triclinic KHSO3 [P-1] was studied in HSE06, where its formation energy equals -1.49 eV per atom. Within optB88-vdW, hexagonal ordered RbZnAs0.5P0.5 [P-6m2] (superlattice, 1/1 stacking) is found to have an electron effective mass of 0.05 electron masses.